formula & symmetry & system & functional & remark & result \\
\hline
ordered CdSe0.125Te0.875 & P3m1 & point defect P_Se, substituted fraction x = 1/4 & PBEsol & - & substitution energy E_sub 1.87 eV \\
Ir2RhPt12 & I4/m & - & PET-OMat-S (machine-learned potential) & - & formation enthalpy 0.02 eV per atom \\
ZrTiSe4 & P2/m & As substituting for Se (next to 1 Ti and 2 Zr), 1 in 16 & PET-OMat-S (machine-learned potential) & doubtful: it includes the strain energy of another functional's geometry & substitution energy E_sub 1.75 eV \\
Rb2N3I & P4/mbm & point defect Se_N (5-fold site), substituted fraction x = 1/12 & r²SCAN & - & substitution energy E_sub 1.96 eV \\
tantalum carbide & P63/mmc & point defect Zr_Ta, substituted fraction x = 1/18 & PBEsol & - & substitution energy E_sub -0.07 eV \\
Pb2CdS3(100) surface & Immm & 4.0-Å-thick slab & PBEsol & - & surface energy γ 0.27 J/m2 \\
Sr5N2Se2 & C2/m & - & PBEsol & - & min. optical phonon freq. at Γ (imag. as negative) 54.84 cm⁻¹ \\
Zr3V2Ge3 & P63/mcm & neutral V vacancy, 32-atom cell, from the pure elements & r²SCAN & - & E_f 2.21 eV \\